DFT results

Within HISS, the (100) face of Ti5In2Bi (I4/mmm, No. 139) (thickness t = 10.4 Å) is found to have a density of states within about 0.2 eV of the Fermi level of 0.505 states/eV per atom.

Within hybrid DFT (HSE06), a (100) slab of Ag3Sn (film thickness ca. 9 Å, Miller–Bravais indices {11-20} in the hexagonal parent, Au substitution at the outermost Ag positions) is found to have a calculated band gap of 0.0 eV.

YLuNi2In4 (Amm2, No. 38) was studied in DFT (r2SCAN), where its density of states within about 0.4 eV of the Fermi level equals 0.415 states/eV per atom, its shear modulus (Hill average) equals 46.45 GPa, its Young's modulus (Hill average) equals 119.2 GPa, its energy of mixing from YNiIn2 and LuNiIn2 in the Cmcm structure equals 0.730 meV/atom, its Poisson's ratio (Hill average) equals 0.283 and its longitudinal speed of sound in a polycrystal equals 4.217 km/s.

Within DFT (r2SCAN), the (010) face of RbAu2AsS4 (I222, No. 23) (thickness t = 11.8 Å) is found to have a calculated smallest direct gap of 1.851 eV.

Pt at the Pd position (Pt_Pd) in RhPd3As8 (R-3, No. 148) (1 out of 6) was studied in DFT (r2SCAN), where its density of states within about 0.4 eV of the Fermi level equals 0.302 states/eV per atom.

Within OFR2, Fe at the Rh position (Fe_Rh) (4-fold site) in YRh6Si4 (P-6m2, No. 187) (1 out of 18) is found to have a density of states within about 0.4 eV of the Fermi level of 0.424 states/eV per atom.

A (110) film of Co4Cu (about 12 Å thick ({210} on the underlying cubic axes), with Pt for the outermost Co) was studied in hybrid DFT (HSE06), where its density of states within about 0.2 eV of the Fermi level equals 0.217 states/eV per atom, its spin polarisation near the Fermi level equals -3.01 % and its largest spin moment on one atom equals 2.339 μB.

Within DFT (r2SCAN), Fe at the Mn position (Fe_Mn) in Zr2VMnGe2 (P-4m2, No. 115) (1 out of 4) (remark: doubtful) is found to have a density of states within about 0.4 eV of the Fermi level of 0.527 states/eV per atom, a spin polarisation near the Fermi level of -2.06 %, a net spin moment of the cell of 4.941 μB and a largest spin moment on one atom of 3.340 μB.

Bi at the Mg position (Bi_Mg) (site 1 of 3) in β-Mg2SiO4 (1 out of 8) was studied in hybrid DFT (HSE06), where its substitution energy equals 8.2 eV.

Within PBE0-1/3, a neutral vacant Se site (Va_Se) (4-fold site) in TlCuZrSe3 (Cmcm, No. 63) (36-atom host supercell) is found to have a calculated widest gap near the Fermi level of 2.418 eV and a calculated gap between filled and empty levels of 2.418 eV.

SrPbCdO2Cl2 (Cm, No. 8) was studied in HISS, where its calculated widest gap near the Fermi level equals 4.472 eV and its calculated gap between filled and empty levels equals 4.472 eV.

Co5NiGa6 (Cmmm, No. 65) was studied in PET-OMat-S (machine-learned potential), where its formation energy equals -0.3 eV/atom.